compound; space group; system; theory; result
In2O7Si2; C2/m, No. 12; substitutional As on the Si site (As_Si), 1 out of 8; r2SCAN; "a 6.705 Å; b-axis length 8.708 Å; lattice constant c 4.727 Å; average bond length at the dopant site (4 nearest neighbors) 1.697 Å; relative change in volume per atom 2.096 %"
AlCu2PtSc4; R-3m, No. 166; -; r2SCAN; "a 4.640 Å; lattice constant c 22.93 Å"